Computed values

| Crystal | Case | Method | C-O distance in the transition state (breaking bond) [Å] | Magnitude of the transition state's imaginary frequency (rigid slab) [cm-1] | Net Bader charge on the adsorbate in the transition state [e] | Zero-point correction to the forward barrier [eV] |
|---|---|---|---|---|---|---|
| HCHO* → CH2* + O* on ethylbenzene-precovered Ru(0001) (1.3 molecules/nm²) | 1.59 nm² cell, PhEt: ethylbenzene | rev-vdW-DF2 | 1.94 | 490 | -0.90 | 0.00 |